compound & theory & remark & energy relative to ½ N2 (at its deepest site) [eV] & energy relative to an adatom on the pristine sheet (at its deepest site) [eV] \\
\hline
one N atom on free-standing 1H-MoS$_2$ monolayer containing one O_S substitution in the upper S sublayer & HSE06-D3(BJ) on r²SCAN+rVV10 geometries & barely checked against measurements; bonds of the sheet break open & 3.68 & -0.15 \\